Simulation summary

[r²SCAN on r²SCAN+rVV10 geometries] bare Cu(111) slab, C atom (bonded to 3 C) of intact adsorbed (1,3-cyclohexadiene)(methylcyclopentadienyl)iridium, coverage 0.67 per nm² (remark: partly dissociated, with a bond stretched by over 18%): C Bader charge (ground state) = -0.11 e, final-state partial charge on C from Bader analysis, including the charge of the core hole = -1.18 e, increase in the adsorbate's Bader electron population with the core hole (an overestimate of the charge transfer) = 0.79